Simulation summary

formula	symmetry	case	functional	remark	most positive thermodynamically stable charge state [e]	lowest stable charge state [e]
cubic SrTiO3	#221	substitutional S impurity at the O site (SO)	DD-RSH-CAM	a further charge may be stable	4	0.00
zircon-type HfSiO4	-	substitutional As impurity at the Si site (AsSi)	r²SCAN with HSE06 band edges	a further charge may be stable; this method missed its lab check	1	-1